When the (111) surface of IrPSe (P213) is calculated with r2SCAN+rVV10 (remark: may be polar), the surface formation energy is 2.11 J m⁻². When orthorhombic Gd₃ScO₆ (Cmc2₁, No. 36) is calculated with r²SCAN, the phonon mean-free-path at a normalised accumulated thermal conductivity of 0.5 at 300 K (Peierls–Boltzmann equation, r²SCAN) is 55.0 nm, the 4ph scattering rate Γ_4ph normalised by the total rate for heat-carrying modes at 300 K (BTE with r2SCAN force constants) is 7.0 % and the κ_lat/α_linear (r2SCAN, 300 K) is 0.45 MW/m. When cubic Pr₃Os₄Ge₁₃ (Pm3̄n, No. 223) is calculated with r²SCAN, the majority-minus-minority spin polarisation of the current is 0.00 %, the lowest plasma frequency ω_p along any direction is 1.87 eV, the ħω_p (largest principal component) is 1.87 eV, the ρλ product is 36.3 10⁻¹⁶ Ω m², the ρλ along the best axis is 36.3 10⁻¹⁶ Ω m² and the ρ_0λ along the worst transport axis is 36.3 10⁻¹⁶ Ω m². We ran r2SCAN+rVV10 on tetragonal Ta₂Ru₄CdSn (P4/mmm, No. 123) and found that its bulk modulus B_0 is 250 GPa. When monoclinic GdBiTi₂O₇ (P2₁, No. 4) (temperature: 300) is calculated with Boltzmann equation in PET-OMat, on a structure that the potential relaxed and DFT didn't (remark: without scattering by spins), the bb component of the lattice thermal conductivity tensor at 300 K (BTE with MLIP force constants) is 1.07 W/m-K and the c-axis lattice thermal conductivity at 300 K from the Boltzmann transport equation with a machine-learned potential is 0.92 W/m-K. When monoclinic Rb₂TlP₇ (Cc, No. 9) is calculated with r2SCAN+rVV10, the heat of formation is -0.34 eV/atom. When Al2HfO5 (Cmcm) is calculated with HSE06, the calculated band-gap energy is 6.82 eV. When the (100) surface of GdTiO3 (Pnma) is calculated with r²SCAN, the surface formation energy is 1.33 J m⁻².